AlMo (space group Cmmm), +4.5% uniaxial strain along [100]; PBEsol; average volume per atom 15.1 Å³ per atom
MoTe6W2, nanosheet; PBEsol; minimum optical phonon frequency ω_min at the Γ point (imaginary modes negative) 46.93 cm-1